Computed values

compound  case  method  remark  result
uncovered (110) surface of TiO$_{2}$ in the rutile structure  etch step *OH + *OH → *O + H2O(g) (H2O forming from OH and a neighbouring OH; once the site has reacted with 2 HBr), 1.15 nm² cell  r2SCAN+rVV10  sensitive to the slab's thickness  oxygen-hydrogen distance in the transition-state geometry, for the bond that forms 1.26 Å; O-H separation at the saddle point (bond broken in the reaction) 1.23 Å; r‡(O-Ti), shorter of two cleaved bonds 2.10 Å; O–Ti distance at the saddle point, longer of two bonds broken by the reaction 2.63 Å; lower bound on ν‡, the imaginary frequency at the saddle point 1334 cm^-1
pristine Ru(0001)  reaction Si(OH)(OtBu)3 → C12H27O4Si* + H* (by O-H scission; Si(OH)(OtBu)3 = tris(tert-butoxy)(hydroxy)silane), 1.01 nm² cell  r2SCAN+rVV10  crowded by its periodic images  d$_{TS}$(O–H) of the bond cleaved in the reaction 1.31 Å; lower bound on the magnitude of the imaginary vibrational frequency at the transition state 1261 cm^-1; ZPE correction to the transition-state energy, relative to the separated reactants -0.28 eV
pristine Cu(111)  reaction BuPO3H2 → O2P(OH)Bu* + H* (by O-H scission; BuPO3H2 = butylphosphonic acid), 1.48 nm² cell  r2SCAN+rVV10  -  d$_{TS}$(O–H) of the bond cleaved in the reaction 1.41 Å; lower bound on the magnitude of the imaginary vibrational frequency at the transition state 1171 cm^-1; ZPE correction to the transition-state energy, relative to the separated reactants -0.22 eV
bare W(110)  reaction BuPO3H2 → O2P(OH)Bu* + H* (by O-H scission; BuPO3H2 = butylphosphonic acid), 1.13 nm² cell  r2SCAN+rVV10  -  d$_{TS}$(O–H) of the bond cleaved in the reaction 1.14 Å; lower bound on the magnitude of the imaginary vibrational frequency at the transition state 727 cm^-1; ZPE correction to the transition-state energy, relative to the separated reactants -0.16 eV
α-cristobalite SiO$_{2}$(101) surface with a single-silanol density of 4.9 nm⁻²  reaction O-AlMe(OiPr)* + O → O-Al(OiPr)(CH2)* + OH (hydrogen abstraction by a radical; following O-H* + AlMe2(OiPr) → O-AlMe(OiPr)* + CH4; the grafted Al is bonded to one O and one OH of the surface), 1.63 nm² cell  r2SCAN+rVV10  -  TS distance between the O and H atoms that become bonded 1.50 Å; TS bond length of the C–H bond that is cleaved 1.15 Å; lower bound on the imaginary vibrational wavenumber of the transition state 27 cm^-1